Computed values

SevenNet-l3i5 (machine-learned potential) gives Ni4GeSn (P-6m2) a shear modulus (Hill average) of 14.57 GPa, a Young's modulus (Hill average) of 42.40 GPa, an elastic constant C11 of 197.9 GPa, an elastic constant C12 of 191.0 GPa, an elastic constant C13 of 94.45 GPa and an elastic constant C33 of 264.8 GPa.
SevenNet-0 (machine-learned potential) gives Ni4GeSi3 (R3) a shear modulus (Hill average) of 24.00 GPa, a Young's modulus (Hill average) of 68.83 GPa, an elastic constant C11 of 216.6 GPa, an elastic constant C12 of 156.5 GPa, an elastic constant C13 of 153.1 GPa and an elastic constant C33 of 199.4 GPa.